DFT results

[PBE] OsRu3GeSn3 in P1: alloy formation enthalpy from the R3 parent compounds Ru4GeSn3 and Os4GeSn3 = -4.605 meV atom⁻¹